Computed values

## VNb2 (I4/mmm), on the lattice of VMo2
r2SCAN results
remark: without LO-TO splitting
highest-frequency Γ mode without LO–TO splitting: 242 cm^-1

## silver orthophosphate (Ag3PO4) (P-3m1), uniaxially strained by +1% along [11-20]
HSE06 results
remark: without LO-TO splitting
highest-frequency Γ mode without LO–TO splitting: 1027 cm^-1

## Mg3Cd3Se5Te (P3m1), uniaxially strained by -2.4% along [0001]
PBEsol results
remark: without LO-TO splitting
highest-frequency Γ mode without LO–TO splitting: 303 cm^-1

## Cs2NaCdF6 (Fm-3m), at 4 GPa
optPBE-vdW results
remark: without LO-TO splitting
highest-frequency Γ mode without LO–TO splitting: 413 cm^-1

## SrNi2Si (R-3m)
PBEsol results
remark: without LO-TO splitting
highest-frequency Γ mode without LO–TO splitting: 375 cm^-1

## Rb2GaH5 (I4mm), in the unit cell of Rb2AuH5
PBEsol results
remark: without LO-TO splitting
highest-frequency Γ mode without LO–TO splitting: 1644 cm^-1

## ScV3B8 (P6/mmm)
PBEsol results
remark: without LO-TO splitting
highest-frequency Γ mode without LO–TO splitting: 918 cm^-1

## niobium disilicide (NbSi2) (Cmcm)
SG4 results
remark: without LO-TO splitting
highest-frequency Γ mode without LO–TO splitting: 448 cm^-1

## Ag2CdGeS4 (I-42m), uniaxially strained by +2% along [100]
PET-OMat-S (machine-learned potential) results
remark: without LO-TO splitting
highest-frequency Γ mode without LO–TO splitting: 342 cm^-1

## BaGeAs2O8 (C2/m)
SevenNet-l3i5+D3(BJ) (machine-learned potential) results
remark: without LO-TO splitting
highest-frequency Γ mode without LO–TO splitting: 882 cm^-1

## CaAl2Te4 (P4/nbm), -0.5% (001) biaxial strain
r2SCAN results
remark: without LO-TO splitting
highest-frequency Γ mode without LO–TO splitting: 372 cm^-1

## Zn2PBr (I-42d), uniaxially strained by -0.5% along [001]
r2SCAN results
remark: without LO-TO splitting
highest-frequency Γ mode without LO–TO splitting: 413 cm^-1

## Mg2Sc2Cd3Zn (P-4m2)
PBEsol results
remark: without LO-TO splitting
highest-frequency Γ mode without LO–TO splitting: 248 cm^-1

## TaW4 (R-3m), +1% (11-20) biaxial strain
PET-OMAD-S (machine-learned potential) results
remark: without LO-TO splitting
highest-frequency Γ mode without LO–TO splitting: 190 cm^-1

## AgAuSn2 (P4/mmm)
WC results
remark: without LO-TO splitting
highest-frequency Γ mode without LO–TO splitting: 114 cm^-1

## ordered Ga0.75Al0.25As (Pmm2)
PBEsol results
remark: without LO-TO splitting
highest-frequency Γ mode without LO–TO splitting: 362 cm^-1